First-principles data

| Compound | Space group | System | experimental value | Method | Remark | Result |
|---|---|---|---|---|---|---|
| GeSeTe | C2, No. 5 | neutral Te antisite on the Se site (Te_Se), 36-atom simulation cell, with respect to the elemental phases | - | optPBE-vdW | doubtful: it includes the strain energy of another functional's geometry | formation enthalpy 0.51 eV |
| Nb₃Si₂ | P4/mbm, No. 127 | - | - | r²SCAN-L | doubtful: it includes the strain energy of another functional's geometry | ΔH_f -0.62 eV per atom |
| Ti₃In | - | thin (001)-oriented layer, thickness ≈ 10 Å, indexed as {10-10} in the underlying hexagonal cell, Ga substituted for the outermost In | - | HSE06 | - | work function φ 4.11 eV |
| zinc silicate | I4̄2d, No. 122 | Cd substituting for Si (Cd_Si), on 1 of 4 sublattice sites | - | r2SCAN | - | lattice constant a 7.038 angstrom; c 6.789 angstrom; average nearest-neighbor distance at the 4-coordinate dopant site 2.125 angstrom; relative change in volume per atom 5.671 % |
| InGa₃Al₂P₆ | C2, No. 5 | (100) surface plane, 5.9 Å slab | - | PBEsol+D3(BJ) | - | ionization potential 5.55 eV |
| InGa₂As₂Sb | I4̄m2, No. 119 | (100) surface plane, 10.5 Å slab | - | optPBE-vdW | - | ionization potential 4.76 eV |
| Nb₅Te | Cmmm, No. 65 | - | - | PBEsol | - | wavenumber of the lowest-lying optical phonon at the Brillouin zone centre (negative if imaginary) 64.76 cm-1 |
| ZrSnPt₂S₈ | P3m1, No. 156 | - | - | r²SCAN+rVV10 | - | lattice constant a 3.606 angstrom; c 22.02 angstrom |
| CaZnO₂ | Pnma, No. 62 | - | - | HISS | doubtful | hole effective mass (harmonic mean over directions) 1.238 mₑ |
| Sc₂Pt₉Zn | P4/mmm, No. 123 | - | - | v2-sregTM | - | density of states N(E) averaged over approximately E_F ± 0.4 eV 0.670 states/eV per atom |
| Sb₈Te₃ | C2/m, No. 12 | neutral native Sb interstitial (Sbᵢ), in the antimony-rich limit, using a cell of 33 atoms | - | r²SCAN+D3(BJ) | - | formation enthalpy 2.08 eV |
| RuRh₂Pt | I4̄m2, No. 119 | (100) surface plane, 5.7 Å slab | - | TM | - | work function φ 5.10 eV |
| TiNi₅Cu₂ | I4/mmm, No. 139 | (100) surface plane, 3.6 Å slab | - | r2SCAN | - | surface energy σ 2.34 J m-2 |
| Ru₂PtAl₃ | - | thin (101)-oriented layer, around 11 Å thick, {310} surface in the parent cubic setting | - | PBEsol | - | lattice constant a 3.013 angstrom; lattice parameter b 9.394 angstrom; mean nearest-neighbour distance 2.511 angstrom; height difference Δz between the highest and lowest atoms 10.15 angstrom |
| cubic BaSnO3 | Pm-3m | - | band gap 3.2 eV (perovskite) | DD-RSH-CAM | - | calculated largest eigenvalue gap in the neighborhood of the Fermi level 3.833 eV; calculated energy separation between the highest filled and lowest empty states 3.833 eV |
| Y₃Au₂Ga | P4/mmm, No. 123 | neutral Ga antisite on the Au site (Ga_Au), 24-atom simulation cell | - | OFR2 | - | density of states N(E) averaged over approximately E_F ± 0.4 eV 0.625 states/eV per atom |
| ordered GaTe₀.₅Se₀.₅ | P3m1, No. 156 | - | - | PET-OMat-S+D3(BJ) (machine-learned potential) | - | elastic stiffness constant C44 10.31 GPa; Poisson's ratio (Hill) 0.248 |
| Nb₃PS₆ | P2₁/m, No. 11 | - | - | r2SCAN | - | cell volume per atom 18.6 Å3/atom |
| PtAg₃ | Pm3̄m, No. 221 | Al substituting for Pt (Al_Pt), on 1 of 8 sublattice sites | - | HSE06 | - | density of states N(E) averaged over approximately E_F ± 0.4 eV 0.209 states/eV per atom |
| MgCd₂Hg₂Te₅ | Cm, No. 8 | Au substituting for Cd (Au_Cd) (site 2 of 2), on 1 of 6 sublattice sites | - | PBEsol | - | calculated energy separation between the highest filled and lowest empty states 0.000 eV |
| Hf₂IrSi₂ | Immm, No. 71 | (100) surface plane, 5.6 Å slab | - | PET-MAD-S 1.6 (machine-learned potential) | - | surface energy σ 2.57 J m-2 |
| Sn₂GeSi₃N₈ | Cm, No. 8 | O substituting for N (O_N) (site 1 of 6), on 1 of 16 sublattice sites | - | r2SCAN | - | lattice constant a 10.04 angstrom; lattice parameter b 5.854 angstrom; c 6.103 angstrom; average nearest-neighbor distance at the 4-coordinate dopant site 2.229 angstrom; relative change in volume per atom 3.513 % |
| TlFeBr₃ | Pnma, No. 62 | (001) surface plane, 22.6 Å slab | - | HSE06 | - | surface energy σ 0.08 J m-2 |
| Ga₇P₆As | R3m, No. 160 | Si substituting for Ga (Si_Ga) (site 6 of 7), on 1 of 21 sublattice sites | - | HSE06 | doubtful: it includes the strain energy of another functional's geometry | ΔE_sub 1.95 eV |